| Formula | Case | Functional | Remark | Result |
|---|---|---|---|---|
| CCCH2CHC(O)O adsorbed on the Ir(100) surface | - | r²SCAN+rVV10//rev-vdW-DF2 | the same calculation in rev-vdW-DF2 missed its lab check | formation energy relative to CH4(g), H2O(g) and H2(g) 5.48 eV |
| OH on I-precovered Mo(110) (5.3 I/nm²) | lateral cell area: 1.12 nm² | rev-vdW-DF2 | this method missed its lab check on clean surfaces; the layer rearranges into a higher form than its reference, and a lower one may exist | formation energy relative to H2O(g) and H2(g) -0.98 eV; change in adsorption energy relative to the clean surface (positive = weaker binding) 0.43 eV |
| hydrogen at an interstitial site near the junction of monoclinic-phase HfO2(001) and amorphous SiO2 | 0.2 Å into the amorphous SiO2 from interface 2, bonded to 1 O at charge +2, bonded to 1 Hf + 1 Si at charge -1, Fermi level at the VBM of monoclinic HfO2, against H2 molecules | HSE | one site in one model; includes a wider rearrangement of the stack; its rebonding leaves an atom further out short of a bond; the H stays a proton, with its electrons on the stack's own atoms; not checked against measurements | ΔHf (q = 0) 1.75 eV |
| Al/Ru-terminated RuAl(110) with adsorbed CH3C(N)NC | - | RPBE//rev-vdW-DF2 | the same calculation in rev-vdW-DF2 missed its lab check | formation energy relative to CH4(g), NH3(g) and H2(g) 4.84 eV |
| extra carbon atom in an interstitial position near the SiO2/SiC(1-100) boundary (4H polytype) | 1.0 Å into the amorphous SiO2 from interface 2, bonded to 1 C + 1 O at charge +2, bonded to 1 C + 1 O + 1 Si at charge -2, Fermi level at the VBM of 4H-SiC, against graphite | HSE | one site in one model; not checked against measurements | ΔHf (q = +2) 0.76 eV; ΔHf (q = +1) 1.15 eV; ΔHf (q = -1) 5.13 eV |
| H(ads) on Rh(211) with an existing CO coverage of 9.4 nm⁻² | lateral cell area: 1.07 nm² | optB88-vdW//rev-vdW-DF2 | the same calculation in rev-vdW-DF2 missed its lab check on clean surfaces | E_form (ref. H2(g)) -0.16 eV; change in adsorption energy relative to the clean surface (positive = weaker binding) 0.36 eV |
| V_N defect in the interface region of Si3N4 on Si(111) | depth 1.2 Å from interface 1 into amorphous Si3N4, site bonded to 3 Si, EF at VBM(Si), relative to gas-phase N2 molecules | r²SCAN | one site in one model; the defect moves or rebonds away from this site; not checked against measurements | ΔHf (q = +1) 2.85 eV |
| CH2C(CH2)NH on the (001) face of Al/Cu-terminated η2-CuAl in the b < c < a setting | - | r²SCAN+rVV10//rev-vdW-DF2 | the same calculation in rev-vdW-DF2 missed its lab check | formation energy relative to CH4(g), NH3(g) and H2(g) 1.92 eV |
| Ga on Si's site near the interface of Si3N4 on the polar faces of Al0.25Ga0.75N | 5.0 Å into the amorphous Si3N4 from interface 2, the N face, (000-1), of Al0.25Ga0.75N against Si3N4, at a site bonded to 4 N, Fermi level at the VBM of Al0.25Ga0.75N, against α-Ga and Si | r²SCAN | one site in one model; not checked against measurements | ΔHf (q = 0) 1.97 eV; ΔHf (q = -1) 3.79 eV |
| substitutional Si on an Al site near the amorphous Al2O3/amorphous InGa3Zn2O8 interface | 1.9 Å into the amorphous Al2O3 from interface 2, at a site bonded to 4 O, Fermi level at the VBM of amorphous InGa3Zn2O8, against Si and fcc Al | HSE | one site in one model; a hybrid's energy for a metal is a doubtful reference; not checked against measurements | ΔHf (q = +1) -2.30 eV |
| CH2OH on chd-precovered Ru(10-15) (1.2 chd/nm²) | 1.69 nm² cell, chd: 1,3-cyclohexadiene | rev-vdW-DF2 | this method missed its lab check on clean surfaces | formation energy relative to CH4(g), H2O(g) and H2(g) 0.69 eV |
| CH3CH2CH2 adsorbed on Al-terminated D023-ZrAl3(110) | - | r²SCAN+rVV10//rev-vdW-DF2 | the same calculation in rev-vdW-DF2 missed its lab check | formation energy relative to CH4(g) and H2(g) 1.74 eV |
| SiH2CH3 adsorbed on Si-terminated Mo3Si(110) precovered with 11.1 C per nm² | 1.35 nm² cell | r²SCAN+rVV10//rev-vdW-DF2 | the same calculation in rev-vdW-DF2 missed its lab check on clean surfaces; the surface itself rearranges; the layer rearranges into a lower form than its reference; may include a further rebuilding of the surface | formation energy relative to CH4(g), SiH4(g) and H2(g) -0.58 eV; change in adsorption energy relative to the clean surface (positive = weaker binding) 0.61 eV |
| atomic Ni adsorbed on Ni-terminated δ-Ni2Si(100) (axes b < a < c) precovered with 8.6 SiCl per nm² | lateral cell area: 1.05 nm² | rev-vdW-DF2 | this method missed its lab check on clean surfaces; the layer rearranges into a lower form than its reference | E_form relative to bulk Ni -0.41 eV; change in adsorption energy relative to the clean surface (positive = weaker binding) -0.47 eV |
| near-interfacial K_i defect in the SiO2-on-Si(001) structure (model #2) | 0.4 Å into the amorphous SiO2 from interface 1, bonded to 6 O at charge +1, Fermi level at the VBM of Si, against bcc K | HSE | one site in one model; a hybrid's energy for a metal is a doubtful reference; not checked against measurements | ΔHf (q = +1) -2.04 eV |
| Ga replacing Si near the interface of SiO2 on the polar Al0.25Ga0.75N surfaces | 5.8 Å into the amorphous SiO2 from interface 2, the N face, (000-1), of Al0.25Ga0.75N against SiO2, at a site bonded to 4 O, Fermi level at the VBM of Al0.25Ga0.75N, against α-Ga and Si | HISS | one site in one model; includes a wider rearrangement of the stack; a hybrid's energy for a metal is a doubtful reference; not checked against measurements | ΔHf (q = +1) 4.54 eV |
| H interstitial near the Al2O3/Al0.25Ga0.75N(0001) interface | 5.0 Å into the Al0.25Ga0.75N from interface 2, the N face, (000-1), of Al0.25Ga0.75N against Al2O3, bonded to 1 N at charge +1, bonded to 2 Al + 1 Ga at charge -1, Fermi level at the VBM of Al0.25Ga0.75N, against H2 molecules | HSE | one site in one model; not checked against measurements | ΔHf (q = +1) -1.50 eV; ΔHf (q = 0) 2.93 eV; ΔHf (q = -1) 4.84 eV |
| Al(CH3)3Cl surface species on a Ni2Al3(10-11) slab with aluminum termination | - | optB88-vdW//rev-vdW-DF2 | the same calculation in rev-vdW-DF2 missed its lab check; some starts fell apart, so it may be short-lived | reaction energy to form it from solid aluminum and gaseous CH4, HCl and H2 -1.24 eV |
| CH3CH2CH2 surface species on a NiAl(100) slab with aluminum termination | - | r²SCAN+rVV10//rev-vdW-DF2 | the same calculation in rev-vdW-DF2 missed its lab check | formation energy relative to CH4(g) and H2(g) 1.14 eV |
| interstitial Zn near the interface of amorphous Al2O3 on amorphous InGaZn4O7 | 5.5 Å into the amorphous Al2O3 from interface 1, bonded to 4 O at charge +2, Fermi level at the VBM of amorphous InGaZn4O7, against hcp Zn | HISS | one site in one model; includes a wider rearrangement of the stack; the defect moves or rebonds away from this site; not converged with the cell's size; a hybrid's energy for a metal is a doubtful reference; not checked against measurements | ΔHf (q = +2) -6.10 eV |
| Mo(CO)5 surface species on a Mo5Si3(110) slab with silicon termination | - | optB88-vdW//rev-vdW-DF2 | the same calculation in rev-vdW-DF2 missed its lab check; a ligand is bound by another atom than usual | reaction energy to form it from solid molybdenum and gaseous CH4, H2O and H2 7.07 eV |
| Rh(CO)2 adsorbed on (110)-oriented, Al/Rh-terminated RhAl after predeposition of 11.9 Al atoms per nm² | lateral cell area: 1.01 nm² | r²SCAN+rVV10//rev-vdW-DF2 | the same calculation in rev-vdW-DF2 missed its lab check on clean surfaces | reaction energy to form it from solid rhodium and gaseous CH4, H2O and H2 2.52 eV; change in adsorption energy relative to the clean surface (positive = weaker binding) -0.07 eV |
| O vacancy near the a-Al2O3/monolayer-MoS2 interface | in a-Al2O3, 6.3 Å from interface 2, site bonded to 3 Al, EF at the monolayer MoS2 VBM, referenced to molecular O2 | HSE06+D3(BJ) | one site in one model; includes a wider rearrangement of the stack; an unsure charge correction; not checked against measurements | ΔHf (q = +1) 3.58 eV |
| germanium vacancy (V_Ge) near the interface of SiO2 with (110)-oriented Si0.75Ge0.25 biaxially strained to match silicon | 2.6 Å into the Si0.75Ge0.25 from interface 2, at a site bonded to 4 Si, Fermi level at the VBM of Si0.75Ge0.25, against Ge | r²SCAN | one site in one model; includes a wider rearrangement of the stack; the defect moves or rebonds away from this site; not converged with the cell's size; not checked against measurements | ΔHf (q = 0) 3.55 eV |
| Ti(HCl)Cp(NH)Cl2 adsorbed on N/Ti-terminated TiN(100) | - | rev-vdW-DF2 | this method missed its lab check; a bond is so stretched that an adsorbate may be little more than its pieces; some starts fell apart, so it may be short-lived | E_form (ref. Ti(s), CH4(g), HCl(g), NH3(g), H2(g)) -0.61 eV |
| N vacancy near the Si3N4/polar-GaN interfaces | interface 2, GaN (000-1) (N face)/amorphous Si3N4, d = 2.2 Å into the Si3N4, site bonded to 3 Si atoms, Fermi level at the VBM of GaN, against N2 molecules | r²SCAN | one site in one model; its rebonding leaves an atom further out short of a bond; not converged with the cell's size; not checked against measurements | ΔHf (q = +2) -1.11 eV |
| interstitial O near the a-La2O3/a-SiO2 interface | 3.2 Å from interface 1 inside amorphous La2O3, coordinated by 4 La + 1 O in the +2 charge state and by 4 La in the -2 state, Fermi level at the a-La2O3 valence-band maximum, isolated O2 molecule as reference | HSE | one site in one model; includes a wider rearrangement of the stack; its depth differs with its charge; not checked against measurements | ΔHf (q = -1) 2.11 eV |
| SiH3SiH2SiH2* on Si-terminated IrSi(011) (b < a < c) at a preadsorbed F coverage of 5.1 nm⁻² | lateral cell area: 1.57 nm² | r²SCAN+rVV10//rev-vdW-DF2 | the same calculation in rev-vdW-DF2 missed its lab check on clean surfaces | formation energy relative to SiH4(g) and H2(g) -1.85 eV |
| Si vacancy near the interface of HfO2/SiO2 on (001)-oriented Si | 3.0 Å into the Si from interface 1, upper (001) face of Si against SiO2, site bonded to 4 Si, EF at the Si VBM, vs. Si | r²SCAN | one site in one model; not converged with the cell's size; not checked against measurements | ΔHf (q = -2) 5.12 eV |
| H_i near the a-Al2O3/1L-WSe2 interface | 0.4 Å into the monolayer WSe2 from interface 2, bonded to 1 O at charge +1, bonded to 1 Al at charge -1, Fermi level at the VBM of monolayer WSe2, against H2 molecules | HISS | one site in one model; includes a wider rearrangement of the stack; not converged with the cell's size; not checked against measurements | ΔHf (q = -1) 2.14 eV |
| CH3CCCHCCHCH adsorbed on Co/Si-terminated CoSi2(110) | - | RPBE//rev-vdW-DF2 | the same calculation in rev-vdW-DF2 missed its lab check | formation energy relative to CH4(g) and H2(g) 9.16 eV |
| Si vacancy defect near the (001) Si/Al2O3 interface | 4.6 Å into the Si from interface 2, the lower (001) face of Si against Al2O3, at a site bonded to 4 Si, Fermi level at the VBM of Si, against Si | HSE | one site in one model; not converged with the cell's size; not checked against measurements | ΔHf (q = -3) 6.81 eV |